DFT results

* cubic AlCr (Fd-3m), -1.5% (110) biaxial strain: evGW0@r2SCAN calculated minimum direct energy gap 1.111 eV
* orthorhombic lutetium(III) sulfide (Lu2S3) (Pnma): HSEsol calculated minimum direct energy gap 1.354 eV
* trigonal NaKPH (P3m1), uniaxial strain ∥ [11-20]: +3%: AM05 calculated minimum direct energy gap 1.389 eV
* cubic ordered Mg0.25Zn0.75Se (P-43m): HSE06 calculated minimum direct energy gap 2.577 eV, hole effective mass (harmonic mean over directions) 0.339 m_e, Hill-averaged shear modulus GH 25.07 GPa, polycrystalline Young's modulus (Hill) 65.80 GPa, single-crystal elastic constant C11 79.36 GPa, single-crystal elastic constant C12 47.92 GPa
* β-quartz-type aluminum orthophosphate, +2% (0001) biaxial strain: LDA calculated minimum direct energy gap 5.438 eV
* tetragonal In5LiS4Se4 (P-42m), uniaxial strain ∥ [110]: -2%: PBEsol calculated minimum direct energy gap 1.000 eV
* tetragonal GeSc2Te4 (I-4m2): PBEsol (remark: doubtful: the gap is so narrow that the bands may be crossed or inverted) calculated minimum direct energy gap 0.092 eV
* monoclinic Cs2Te5 (C2/m), with the lattice vectors of Rb2Te5: HSE12s calculated minimum direct energy gap 1.293 eV